{"compound": "rhombohedral ordered Na0.5Li0.5NbO3", "space_group": "R3", "method": "DD-r2SCANH with spin-orbit coupling", "smallest vertical gap relative to the band gap Eg, both from DD-r2SCANH [eV]": 0.05}
{"compound": "cotunnite-type BaBr2", "system": "temperature: 300", "method": "Boltzmann equation in r2SCAN+rVV10", "isotropically averaged lattice contribution to the thermal conductivity at 300 K (vdW-corrected r2SCAN) [W/m-K]": 0.64, "smallest eigenvalue of the κL tensor at 300 K (r2SCAN-BTE) [W/m-K]": 0.61, "lattice thermal conductivity anisotropy ratio κ_max/κ_min at 300 K (BTE, r2SCAN)": 1.09, "average relative linewidth ⟨Γ/ω⟩ at 300 K from the r2SCAN phonon Boltzmann equation [%]": 4.5, "relative coherence contribution to the lattice thermal conductivity at 300 K (BTE, r2SCAN) [%]": 25}
{"compound": "inverse perovskite Lu3InN", "method": "GGA-PBEsol", "phonon-limited electrical resistivity at 300 K in the lowest-resistivity direction [micro-ohm cm]": 21.10, "resistivity anisotropy ρ_max/ρ_min": 1.00, "ρ(300 K) for 8 nm × 8 nm wire [micro-ohm cm]": 47.6}
{"compound": "LiLaS2", "space_group": "R-3m", "method": "r2SCAN, of the electrons alone, at long wavelengths", "birefringence magnitude": 0.174, "refraction index": 2.324}
{"compound": "NO2Cl", "space_group": "P21", "method": "r²SCAN", "principal EFG component Vzz at Cl [10²¹ V/m²]": 45.78, "Cl quadrupolar asymmetry parameter ηQ": 0.14, "³⁵Cl nuclear quadrupole resonance frequency [MHz]": 45.36, "magnitude of the quadrupole coupling constant (QCC) of ³⁵Cl [MHz]": 90.44}
{"compound": "Ba2AuBi", "space_group": "Fm-3m", "method": "r2SCAN+rVV10", "V/N [Å³/atom]": 35}
{"compound": "monoclinic SrNb2O6", "space_group": "P21/c", "method": "r²SCAN", "static k value": 32, "measured": "static permittivity = 20.1 (ceramic, at microwave frequency)"}
{"compound": "Mg3Sb2", "space_group": "P-3m1", "method": "HSE", "theoretical Eg^dir [eV]": 1.77}
{"compound": "monoclinic K3Na2ThP3", "space_group": "C2/m", "method": "r2SCAN+rVV10", "V/N [Å³/atom]": 30}
{"compound": "tetragonal Rb2MnCl4", "space_group": "I4/mmm", "method": "r2SCAN+rVV10", "remark": "or more", "effective electron mass mn* in the direction of largest mass [m_0]": 50}
{"compound": "orthorhombic Li2PtH3", "space_group": "Immm", "method": "r²SCAN", "net spin moment [Bohr magnetons per atom]": 0.0}
{"compound": "SrLaSi3", "space_group": "Cmcm", "method": "r2SCAN, for the best-conducting or the mean polarisation", "remark": "above a zero of ε1 at 2.11 eV that is too damped to count", "lowest plasmon energy (best-conducting or mean polarization) [eV]": 13.40}
{"compound": "Sc3WC4", "space_group": "Immm", "method": "r²SCAN", "formation energy [eV per atom]": -0.5}
{"compound": "hexagonal CaB2C6", "space_group": "P6/mmm", "method": "r2SCAN+rVV10", "transparency bandwidth above the lowest plasmon energy [eV]": 0.00, "spectral width of the hyperbolic region [eV]": 1.03, "chroma": 5, "CIE 1976 lightness (L*)": 76, "colour coordinate a*": -1, "CIELAB yellow-blue coordinate b*": -5}
{"compound": "cubic CaMgCd2", "space_group": "Fm-3m", "method": "r²SCAN", "D_calc [g/cm^3]": 5.02, "decomposition energy (negative if stable) [meV atom⁻¹]": 4, "E_coh [eV per atom]": 1.76, "electronic density of states at the Fermi level N(EF) [per eV per atom]": 0.52}
{"compound": "hexagonal CaPd3In2", "space_group": "P6mm", "method": "r²SCAN", "ρ(300 K) for 8 nm × 8 nm wire from r2SCAN [micro-ohm cm]": 10.1}
{"compound": "monoclinic Cs2PoSe3", "space_group": "Cm", "method": "HSE", "theoretical Eg^dir [eV]": 2.41}
{"compound": "monoclinic SrTiGeO5", "space_group": "P21/c", "method": "r²SCAN", "D_calc [g/cm^3]": 4.67, "decomposition energy (negative if stable) [meV atom⁻¹]": -18, "E_coh [eV per atom]": 5.93}
{"compound": "CaSO4·2H2O gypsum", "system": "gap: G0W0", "method": "the Bethe-Salpeter equation (on r2SCAN's bands)", "Eb^BSE (lowest singlet exciton) [eV]": 1.264, "energy spacing from the lowest singlet exciton (S1) to the first nondark one [meV]": 0.000}
{"compound": "CuTe2I", "space_group": "P21/c", "method": "r2SCAN+rVV10", "highest hole effective mass in any crystal direction [m_0]": 2.13, "vertical energy spacing from the valence band edge to the next band below [eV]": 0.26, "smallest splitting between the lowest and next conduction bands near the conduction band minimum [eV]": 0.00, "smallest separation ΔE_min to the next band for near-edge hole states [eV]": 0.00, "mean in-plane effective mass of electrons me* [m_0]": 1.19}
{"compound": "triclinic HgPSeS2", "space_group": "P-1", "method": "rev-vdW-DF2", "formation energy [eV per atom]": -0.2}
{"compound": "B3 BeSe", "method": "r2SCAN+rVV10", "net spin moment [Bohr magnetons per atom]": 0.0}
{"compound": "orthorhombic AgC4N3", "space_group": "Fdd2", "method": "r2SCAN, of the electrons alone, at long wavelengths", "refraction index": 1.762, "birefringence magnitude": 0.332}
{"compound": "iridarsenite (IrAs2)", "system": "temperature: 300", "method": "Boltzmann equation in PET-MAD, on a structure that the potential relaxed and DFT didn't", "fractional contribution of the wave-like channel to κph at T = 300 K from the BTE using a machine-learning potential (MLP) [%]": 0.0, "four-phonon scattering fraction for heat-carrying phonons at 300 K (BTE, MLIP) [%]": 2, "phonon MFP at 50% of cumulative κL at 300 K from the Boltzmann transport equation with an MLIP [nm]": 121.3}